DFT results

rutile HfO₂(001), 4.9 Å thick film | vdW-DF-C09 (remark: doubtful: it includes the strain energy of another functional's geometry) | surface energy 2.6 J/m²
SnGeO₄(100) (I4̄m2), 7.8 Å thick film | r2SCAN | surface energy 1.0 J/m²